Compound  Functional  Remark  Standard deviation σ over sites neighbouring voids of the smallest energy barrier for O2 to reach another site in one jump in the 0 charge state [eV]
molecular O2 at an interstitial site in a-InGaZnO4  DD-PBE0  a learned potential made the glass; not checked against measurements; it may sooner change its charge at most sites; a lower hop is often missed; one hop doesn't show how mobile it is; the sites that gave a value needn't be typical  0.80